First-principles data

Q: What does r²SCAN give for monoclinic bismuth antimonate (space group C2/c) (ISPIN = 1)?
A: The energy of formation is -1.08 eV per atom.

Q: What does r²SCAN give for the bismuth aluminum selenide Bi2Al4Se7 (space group P-1) (ISPIN = 1)?
A: The energy of formation is -0.70 eV per atom.

Task: estimate the optB86b-vdW result for the niobium selenide NbSe5 (space group Cmcm).
Answer: energy of formation -0.43 eV per atom

Q: What does r²SCAN+rVV10 give for Ti3Sn2O10 (space group P-421m)?
A: The energy of formation is -2.79 eV per atom.

Q: What does r²SCAN give for intermetallic Fe7Pt6 (space group R-3m)?
A: The energy of formation is -0.19 eV per atom.

Task: estimate the r²SCAN+rVV10 result for Mo3Na2O16Te3 (space group C2).
Answer: energy of formation -1.78 eV per atom

Q: What does r²SCAN give for Cu2CdSnSe2S2 (space group C2)?
A: The energy of formation is -0.49 eV per atom.

Q: What does r²SCAN+rVV10 give for Br9CsK2Sb2 (space group P-3m1)?
A: The energy of formation is -1.26 eV per atom.

Task: estimate the r²SCAN result for KO3RbTe (space group P-3).
Answer: energy of formation -1.65 eV per atom

Task: estimate the r²SCAN+rVV10 result for Nd2AgSe (space group Cmcm).
Answer: energy of formation -1.19 eV per atom

Task: estimate the HSE06 result for LaOPZn (space group P4/nmm).
Answer: energy of formation -2.01 eV per atom

Task: estimate the r²SCAN result for TaNb4C4 (space group I4/m).
Answer: energy of formation -0.66 eV per atom

Task: estimate the optB86b-vdW result for the silver bismuth chloride Ag3BiCl6 (space group R-3).
Answer: energy of formation -0.78 eV per atom

Q: What does r²SCAN+rVV10 give for Sb3Te4 (space group R-3m)?
A: The energy of formation is -0.06 eV per atom.

Task: estimate the r²SCAN result for the manganese rhodium arsenide MnRhAs (space group P-62m).
Answer: energy of formation -0.52 eV per atom

Q: What does r²SCAN give for Hf3GeN (space group Cmcm)?
A: The energy of formation is -1.24 eV per atom.